Relaxed structures from a DFT study of the reaction Cu(dmap)2* → Cu(CH3N(CH3)CH2CH(CH2)O)(dmap)* + H* on Al-terminated θ-CuAl2(001) precovered with 16.4 H per nm²

They can include metastable forms and reference structures, such as a clean host or a free molecule. Learned potentials proposed many of the starting structures, and made any amorphous part.

A slab (Al80Cu30H30), relaxed in rev-vdW-DF2 with the first 60 atoms held:
140
Lattice="13.5152 0 0 0 13.5152 0 0 0 27.5" pbc="T T F"
Al 2.275 0.068 6
Al 5.474 0.428 6
Al 13.447 2.275 6
Al 3.131 2.635 6
Al 7.681 2.771 6
Al 10.88 3.131 6
Al 5.338 4.978 6
Al 8.537 5.338 6
Al 13.087 5.474 6
Al 2.771 5.834 6
Al 10.744 7.681 6
Al 0.428 8.041 6
Al 4.978 8.177 6
Al 8.177 8.537 6
Al 2.635 10.384 6
Al 5.834 10.744 6
Al 10.384 10.88 6
Al 0.068 11.24 6
Al 8.041 13.087 6
Al 11.24 13.447 6
Cu 0 0 7.218
Cu 9.461 1.352 7.218
Cu 5.406 2.703 7.218
Cu 1.352 4.055 7.218
Cu 10.812 5.406 7.218
Cu 6.758 6.758 7.218
Cu 2.703 8.109 7.218
Cu 12.164 9.461 7.218
Cu 8.109 10.812 7.218
Cu 4.055 12.164 7.218
Al 3.987 0.924 8.435
Al 7.186 1.284 8.435
Al 11.736 1.419 8.435
Al 1.419 1.779 8.435
Al 9.393 3.627 8.435
Al 12.591 3.987 8.435
Al 3.627 4.122 8.435
Al 6.826 4.482 8.435
Al 1.284 6.33 8.435
Al 4.482 6.69 8.435
Al 9.033 6.826 8.435
Al 12.232 7.186 8.435
Al 6.69 9.033 8.435
Al 9.889 9.393 8.435
Al 0.924 9.529 8.435
Al 4.122 9.889 8.435
Al 12.096 11.736 8.435
Al 1.779 12.096 8.435
Al 6.33 12.232 8.435
Al 9.529 12.591 8.435
Cu 0 0 9.653
Cu 9.461 1.352 9.653
Cu 5.406 2.703 9.653
Cu 1.352 4.055 9.653
Cu 10.812 5.406 9.653
Cu 6.758 6.758 9.653
Cu 2.703 8.109 9.653
Cu 12.164 9.461 9.653
Cu 8.109 10.812 9.653
Cu 4.055 12.164 9.653
Al 7.685 2.885 10.698
Al 4.993 8.218 10.739
Al 5.81 10.685 10.689
Al 10.336 10.711 10.684
Al 11.267 13.511 10.659
Al 3.063 2.527 10.803
Al 5.311 4.979 10.781
Al 13.107 5.546 10.817
Al 0.456 8.097 10.839
Al 8.002 13.106 10.837
Al 5.356 0.442 10.87
Al 13.51 2.248 10.854
Al 10.872 3.127 10.895
Al 8.567 5.37 10.859
Al 2.717 5.862 10.869
Al 10.807 7.643 10.941
Al 2.682 10.355 10.915
Al 0.138 11.19 10.917
Al 2.246 13.499 10.932
Al 8.212 8.506 10.955
H 10.766 12.123 11.588
Cu 5.35 2.713 12.097
Cu 1.357 4.083 12.099
Cu 10.814 5.357 12.124
Cu 6.782 6.785 12.13
Cu 2.624 8.125 12.144
Cu 12.233 9.492 12.099
Cu 13.47 13.358 12.1
Cu 9.456 1.352 12.161
Cu 8.089 10.784 12.164
Cu 3.97 12.151 12.21
H 11.65 8.106 12.667
Al 7.075 1.296 12.921
Al 4.451 6.766 12.927
Al 6.303 12.271 12.922
Al 11.747 1.277 12.992
Al 3.639 4.115 13.032
Al 12.673 3.953 13.066
Al 10.027 9.563 13.085
Al 9.82 12.507 13.099
Al 4.005 0.965 13.334
H 6.397 5.753 13.341
Al 9.026 6.668 13.317
H 0.011 0.811 13.355
Al 1.448 6.281 13.379
Al 9.664 3.607 13.463
H 8.062 4.075 13.517
H 13.375 6.909 13.53
Al 6.875 8.875 13.475
Al 0.732 9.21 13.493
H 5.321 9.468 13.537
Al 3.662 9.877 13.55
Al 12.289 11.536 13.496
Al 1.741 12.392 13.5
H 2.353 1.364 13.596
H 8.675 1.754 13.568
H 7.252 10.918 13.588
H 4.729 11.675 13.581
H 1.586 10.696 13.681
Al 6.424 4.032 13.836
H 12.132 2.569 14.021
H 4.158 5.493 14.018
H 9.625 8.247 14.024
H 6.817 13.492 14.033
Al 11.914 6.291 14.111
Al 1.653 2.793 14.173
H 3.211 3.427 14.593
H 12.705 4.809 14.594
H 4.574 0.768 14.819
H 8.712 6.086 14.782
H 1.855 5.924 14.891
H 12.978 11.482 14.948
H 10.115 3.45 14.989
H 0.594 8.7 15
H 7.34 8.749 15
H 1.943 12.911 14.994
H 3.422 9.99 15.122
H 6.148 4.008 15.406
H 11.417 7.05 15.411
H 0.808 2.579 15.499
